Formula, Symmetry, Case, Functional, Remark, Result
reaction MoCp(CO)* → Mo(Cp)* + CO* on Mo(111), -, -, r2SCAN+rVV10//rev-vdW-DF2, the same calculation in rev-vdW-DF2 missed its lab check, activation energy from the adsorbed reactant 0.21 eV
amorphous InGaZnO4 quenched at 270 K/ps, -, "O atom (bonded to 3 In; 2.83 Å from the defect) at an O vacancy (charge +2; the missing O was bonded to 3 In and 1 Ga; nearest metals In at 2.2 Å, In at 2.3 Å, Ga at 2.3 Å, In at 2.7 Å and In at 3.4 Å)", r²SCAN, "not checked against measurements; a learned potential made the glass; the structure isn't a minimum in HSE06; without the cell's charged background, about 0.2 eV higher per unit of positive charge; with the core hole its sign may differ", "O 1s binding energy shift in the initial-state approximation, relative to the O mean in the pristine film -0.25 eV; O 1s BE shift (initial state only, same atom, defective minus pristine) 0.34 eV"
the 180° domain wall on (100) in polar orthorhombic (Pca21) HfO2, -, "with the tetragonal pattern reversed and the polar layers in register, strained across the polar axis by 0% along a and +1.5% along b", LDA on r2SCAN+rVV10 geometries, not checked against measurements, γ_DW 293.7 mJ/m²; barrier for the whole wall to move one step with oxygen crossing the cation plane 22.4 mJ/m²
interstitial F at the metastable form of the coincidence interface of RuAl(110) with O-terminated α-quartz SiO2(0001), -, "most stable interstitial configuration, interfacial area of 1.26 nm² per solute, 10:6 surface-cell matching, rotated 0°, strains of 1.1% and -1% applied to SiO2", r²SCAN, "not checked against measurements; an idealized interface, with no sites tried inside the SiO2; the partner has distorted; the clean interface may be only metastable; may not be fully relaxed; the host has moments that may be an artifact; the interface was relaxed in a higher electronic state", solute segregation energy from a bulk interstitial position in RuAl (negative for binding) -5.26 eV
the gas-phase dissociative electron attachment e⁻ + Ru(PhEt)(dmbd) → Ru(PhEt)⁻ + dmbd, -, "PhEt: ethylbenzene, dmbd: 2,3-dimethylbutadiene", r2SCAN-D4//ωB97X-D3(BJ), not checked against measurements, thermodynamic energy threshold E_thr at 0 K 3.13 eV
a-Si3N4 surface bearing 4.3 NH2 groups and 4.3 NH groups per nm², -, "reaction N-H* + MoO2Cl2 → N-MoO2Cl* + HCl at a full inhibitor layer of pinacolborane (bound by HBpin + H* → BC6H12O2* + H2; 1.7 per nm²), less one molecule per cell,, 1.16 nm² periodic slab, gas held at 10 Pa", transition-state theory on rev-vdW-DF2//r2SCAN+rVV10, not checked against measurements; its edge-sharing tetrahedra may be unusually reactive; one patch of a glass that a learned potential made; the slab has a lower form; with estimated vibrations, "base-10 logarithm of the per-site net rate in s⁻¹ at 250 °C, assuming no competing reactions 0.9; base-10 logarithm of the per-site net rate in s⁻¹ at 400 °C, assuming no competing reactions 0.7; base-10 logarithm of the per-site net rate in s⁻¹ at 550 °C, assuming no competing reactions 0.5"
alpha-quartz silica, -, "interstitial iridium (Ir_i), overall spin moment 0 μB when the defect charge is -1, 1 μB when it is -2, metastable arrangement when it is -2", DD-r2SCAN, -, "total mass-weighted distortion ΔQ (-1/-2) 11.34 amu^½ Å; max. atomic displacement, -1/-2 0.88 Å"
r-TiO2 (rutile phase), -, "(101) film at 25% of the full misfit strain on RuO2, space group P21/c", HSE06 on r2SCAN+rVV10 geometries, not checked against measurements, theoretical bandgap energy 3.41 eV
the reaction Ti(CH3)* + H* → Ti* + CH4* on Si-terminated C54-TiSi2(111), -, -, RPBE//rev-vdW-DF2, "the saddle is only one stage's, and another may be higher; DFT didn't follow the whole path", activation energy relative to the separately adsorbed reactants 0.39 eV
beta-gallium oxide, -, "gallium-site tantalum (TaGa), octahedrally coordinated Ga site, q = +2, defect density 1e20 cm⁻³, without phonon-carrier scattering", PBEsol (partly with r2SCAN force constants) + T-matrix and Boltzmann transport, the same calculation in r2SCAN missed its lab check on dopants that give free carriers; the defect's scattering is probably a little low; the longest shear waves are probably too slow, ⟨τ_ph-def⁻¹⟩ at 1 THz (IFC perturbation only) 0.69 ns⁻¹
sinoite (disilicon dinitride oxide), -, "silicon-site aluminum (AlSi), charge +1, spin 1, about C1 symmetry, nucleus: Si with 1 O at 1.60 Å and 3 N at 1.70 to 1.77 Å, 1.77 Å from the atom with the most spin", r2SCAN on HSE06 geometries, the isotropic part lacks core polarization, A_iso(²⁹Si) 12.0 MHz; ²⁹Si anisotropic HFCC A_aniso (A∥ = A_iso + 2A_aniso) 0.26 MHz
"amorphous Si36N22C28H54 (SiCN:H, [H] = 39 at.%)", -, "reaction Si-N + HCl → Si-Cl + H-N of one molecule with one Si-N bond, at one 1.79 Å bond picked for a low product and as typical, with the attacked Si bonded to 4 N, and the leaving N to 3 Si at angles of 112° and 127° to the bond", r2SCAN on r2SCAN+rVV10 geometries, not checked against measurements; the glass is a bond-switching model, E(pre-reaction complex) − E(empty glass) − E(free molecule) -0.12 eV
4H-silicon carbide, #186, "silicon-site lanthanum (LaSi), 4H, Si(k) site, q = -1, defect concentration 1×10²⁰ cm⁻³, free-carrier scattering neglected", HSE06 (partly with r2SCAN force constants) + T-matrix and Boltzmann transport, "the same calculation in r2SCAN missed its lab check on dopants that give free carriers; from a small supercell, whose images affect the defect strongly", mean phonon-defect scattering rate τ⁻¹ at 2 THz from the mass perturbation V_M alone 1.5 ns⁻¹; mean phonon-defect scattering rate τ⁻¹ at 3 THz from the mass perturbation V_M alone 13 ns⁻¹; mean phonon-defect scattering rate τ⁻¹ at 4 THz from the mass perturbation V_M alone 120 ns⁻¹; mean phonon-defect scattering rate τ⁻¹ at 6 THz from the mass perturbation V_M alone 230 ns⁻¹; mean phonon-defect scattering rate τ⁻¹ at 8 THz from the mass perturbation V_M alone 70 ns⁻¹; mean phonon-defect scattering rate τ⁻¹ at 12 THz from the mass perturbation V_M alone 66 ns⁻¹
"bare Ge(100), with buckled dimers (p(2×2))", -, "surface Ge atom (bonded to 3 Ge, and to O of the adsorbate; 0.6 Å below the adsorbate-free surface's top heavy atom) beside intact adsorbed HCOOH, coverage 0.78 per nm²", HSE06 ΔSCF on r2SCAN+rVV10 geometries, a 3p hole stands in for the 3d one, binding energy E_b of the germanium 3d5/2 level with respect to the vacuum level of the surface without adsorbates (calibrated to one measured line) 34.37 eV; XPS chemical shift of Ge 3d5/2 from the substrate component 0.55 eV
gas-phase reaction Mo(CO)5 → Mo(CO)4 + CO, -, -, CCSD(T)//PBE0-D3(BJ), -, bond dissociation enthalpy (BDE) at 298 K 149.6 kJ mol⁻¹
"surface reaction C2(ad) → 2 C(ad) on the (Al,Co)-terminated CoAl(110) slab", -, -, optB88-vdW//rev-vdW-DF2, not checked against measurements; the program warned about an electronic state, energy of reaction with all species adsorbed separately -0.02 eV